First-principles data

Q: What does HSE06 on r2SCAN geometries give for an O atom (bonded to 4 In; 3.85 Å from the defect) at interstitial H (charge +1; as a hydroxyl; nearest metals In at 2.4 Å, In at 2.7 Å, In at 2.8 Å, In at 2.9 Å and In at 3.7 Å) in glassy In$_2$O$_3$ (remark: such values missed their lab check; a learned potential made the glass)?
A: The ¹⁷O quadrupolar coupling constant C_Q is 3.36 MHz.